First-principles data

Within r2SCAN meta-GGA, a (100) slab of Fr$_2$MoOCl$_5$ [No. 107] (7.3 Å thick) is found to have a magnetic moment per atom of 0.11 μB per atom.

A (010) slab of Na$_2$CN$_2$ (sodium cyanamide) [No. 12] (19.8 Å thick) was studied in HISS, where its electron affinity χ equals 1.03 eV.

Within HSE06 hybrid DFT, the (101) surface of Ba9Ga4 [I4/m] (10.4 Å film) (remark: doubtful: it includes the strain energy of another functional's geometry) is found to have an E$_{surf}$ of 0.28 J m-2.

Ta2W4Mo [Cm] was studied in r2SCAN meta-GGA, where its D(E) averaged from about 0.4 eV below to about 0.4 eV above E$_F$ equals 0.416 states/eV per atom.

Within BEEF-vdW, a (11-20) slab of RuNi$_3$Cu$_2$ [No. 156] (7.6 Å thick) is found to have a workfunction of 4.63 eV.

As substituting for Se (next to 1 Bi and 5 Sb) in Bi2Sb4Se3Te6 [P1] (1 in 6) was studied in optPBE-vdW, where its theoretical highest occupied to lowest unoccupied eigenvalue gap equals 0.000 eV.

A neutral Te-on-Cr antisite in CsCrTe2 [R-3m] (28-atom cell, from the pure elements) was studied in r2SCAN+rVV10 (remark: doubtful: it includes the strain energy of another functional's geometry), where its defect formation energy equals 2.12 eV.

Within PET-OMat-S (machine-learned potential), a (100) slab of CrB-type tantalum monoboride (9.8 Å thick) is found to have an E$_{surf}$ of 3.84 J m-2.

A (001) slab of Mg$_2$BN$_2$Br [No. 15] (12.2 Å thick) was studied in HSE06 hybrid DFT, where its theoretical lowest direct band-gap energy E$_{dir}$ equals 4.271 eV.

Hf$_2$V$_3$Pt [No. 166] was studied in DFT-LDA, where its D(E) averaged from about 0.4 eV below to about 0.4 eV above E$_F$ equals 0.915 states/eV per atom.

Within revM06, $\mathrm{Au_{Hg}}$ (site 1 of 2) in Hg$_3$ZrS$_2$Cl$_6$ [No. 14] (1 in every 6 substituted) (remark: doubtful: the run may have ended in a false, metastable or unconverged electronic or spin state) is found to have a theoretical maximum gap around the Fermi energy of 3.001 eV, a theoretical highest occupied to lowest unoccupied eigenvalue gap of 0.000 eV, a M$_{tot}$ per cell of 0.000 μ_B and a highest spin magnetic moment among all atomic sites of 0.000 μ_B.

Within revTPSS, Zn4Se5O3 [P-43m] is found to have a D(E) averaged from about 0.4 eV below to about 0.4 eV above E$_F$ of 0.959 states/eV per atom.

$\mathrm{Be_{Cu}}$ in wurtz-stannite MgCu$_2$SiSe$_4$ (1 in every 8 substituted) was studied in DFT (PBEsol), where its substitution energy E$_{sub}$ equals 0.58 eV.

Within DFT (PBEsol), SrRuAlO$_6$ [No. 149] is found to have a min. optical phonon freq. at Γ (imag. as negative) of 117.9 1/cm.

TaNbMnRu$_3$ [No. 139] was studied in AM05 (remark: doubtful: it includes the strain energy of another functional's geometry), where its mixing energy relative to Ta$_2$MnRu$_3$ and Nb$_2$MnRu$_3$ in the P4/mmm structure equals 0.275 meV per atom.

Within optPBE-vdW, a (001) slab of SrZnGa$_2$ [No. 63] (6.7 Å thick) (remark: doubtful) is found to have a D(E) averaged from about 0.2 eV below to about 0.2 eV above E$_F$ of 0.469 states/eV per atom.